Simulation summary

1. Mo-Ru-Co-Ni compound Mo₄Ru₆CoNi (Cm): optB88-vdW density of states within about 0.4 eV of the Fermi energy 1.043 states/eV per atom
2. Zr3Ta5N6 (C2/m), on the lattice of Ta5Nb3N6: r2SCAN+SOC density of states within about 0.4 eV of the Fermi energy 0.380 states/eV per atom
3. TaGe2 (Pnma): optB88-vdW density of states within about 0.4 eV of the Fermi energy 0.477 states/eV per atom
4. PtAlO4 (Pmmm): PBEsol density of states within about 0.4 eV of the Fermi energy 0.506 states/eV per atom, energy per atom referenced to the I41md atomic arrangement 122.3 meV/atom
5. palladium gold germanide Pd₁₂AuGe₃ (P4/mmm), on the lattice of Pd12AuSn3: PBEsol density of states within about 0.4 eV of the Fermi energy 0.836 states/eV per atom
6. Ti₂CrCoPt₂Al₂ (Pmmm): r2SCAN (remark: doubtful) density of states within about 0.4 eV of the Fermi energy 0.346 states/eV per atom, spin polarization near the Fermi level 76.84 %, maximum site-projected spin moment 1.506 μ_B
7. Au-Sn-Pb compound Au₂Sn₃Pb (P4₂/mcm): HSE06 (remark: doubtful: the k-mesh, or the interpolation on it, may be too coarse) density of states within about 0.4 eV of the Fermi energy 0.512 states/eV per atom
8. Hf4CO2N (P4/mmm), on the lattice of Ti4CO2N: PBEsol density of states within about 0.4 eV of the Fermi energy 0.270 states/eV per atom
9. InAl₂B₅N₈ (P3m1), on the lattice of GaAl2B5N8: r2SCAN+D3(BJ) density of states within about 0.4 eV of the Fermi energy 0.194 states/eV per atom
10. Y₈AsP₃Sb₄ (I4/mmm): vdW-DF-C09 density of states within about 0.4 eV of the Fermi energy 0.139 states/eV per atom
11. Sc-Ni-Au-In compound Sc₂Ni₁₁AuIn₂ (I4/mmm): MGGAC density of states within about 0.4 eV of the Fermi energy 0.559 states/eV per atom, spin polarization near the Fermi level -54.49 %, maximum site-projected spin moment 0.378 μ_B
12. Ba-Sr-Au-In compound Ba₂SrAu₃In₉ (Fmm2): MS-PBEl density of states within about 0.4 eV of the Fermi energy 0.405 states/eV per atom